| formula | symmetry | theory | CIELAB lightness | color coordinate a* | CIELAB b* | chroma in the CIE L*a*b* colour space |
|---|---|---|---|---|---|---|
| MgIn4Ga | C2/m | r²SCAN | 96 | 0.00 | 0.00 | 0.00 |
| HfTi3Mn2 | P4/mmm | r²SCAN | 72 | 4 | 1 | 4 |
| Y3Cu4Zn4 | Immm | r²SCAN | 82 | 5 | 1 | 5 |
| BaAlSi | Pnma | r²SCAN | 68 | 1 | -3 | 4 |
| PtTe2 | P63mc | r2SCAN+rVV10 | 78 | 2 | -5 | 5 |
| TiCoPtZn | F-43m | r²SCAN | 79 | -1 | -1 | 1 |
| RhPt5Zn6 | P2/m | r²SCAN | 80 | 1 | 6 | 6 |
| Hf2BCl2 | R-3m | r2SCAN+rVV10 | 63 | -2 | 21 | 21 |
| HfMnRu2 | Fm-3m | r²SCAN | 77 | 1 | 1 | 1 |
| Sc2TiNiIr2Al3 | Amm2 | r²SCAN | 77 | 1 | 0.00 | 1 |
| Sc2CoCu2 | I4/mmm | r²SCAN | 71 | 4 | -5 | 7 |
| Zr5Ir3 | P63/mcm | r²SCAN | 80 | 1 | 3 | 3 |